DFT results

| Formula | Space group | Theory | Remark | Formation energy [eV per atom] |
|---|---|---|---|---|
| W8Ru | I4/mmm | PET-MAD-S 1.6 (machine-learned potential) | - | 0.04 |
| orthorhombic BiSb5Te8 | Immm | DFT-PBEsol | - | -0.08 |
| HfTaCN | P3m1 | r2SCAN+D3(BJ) | - | -1.25 |
| monoclinic Sn5Ge4Si7 | Pm | N12 | - | 0.17 |
| monoclinic Ca4IrPt | C2/c | MS-PBEl | doubtful: it includes the strain energy of another functional's geometry | -0.40 |
| monoclinic NaLiCaBr4 | Cm | PET-OMat-S (machine-learned potential) | - | -1.87 |
| orthorhombic RbK2V3Cl18 | Imm2 | DFT-r2SCAN | doubtful: it includes the strain energy of another functional's geometry | -1.46 |
| CdZn5Te6 | Cm | DFT-PBEsol | - | -0.38 |
| Sr2MgZnBi4 | I-4m2 | DFT-HSE06 | doubtful: it includes the strain energy of another functional's geometry | -0.62 |
| Sc6GeTe4S | C2/m | r2SCAN+SOC | doubtful: it includes the strain energy of another functional's geometry | -1.40 |
| tetragonal LaPdMnGe2 | I-4m2 | DFT-PBEsol | - | -0.68 |
| monoclinic Ni2Pt2TiSi3 | P2 | SOGGA | doubtful: it includes the strain energy of another functional's geometry | -0.61 |
| trigonal IrCoCu2Al6 | P3m1 | DFT-r2SCAN | - | -0.51 |
| tetragonal Cs2HfBr4ClI | I4mm | DFT-HSE06 | - | -1.88 |
| Y2RuCo | Fm-3m | DFT-HSE06 | doubtful: it includes the strain energy of another functional's geometry | -0.19 |
| monoclinic SbVS4 | C2/m | rVV10 | doubtful: the cell's symmetry or starting geometry may have kept it from a lower structure | -0.59 |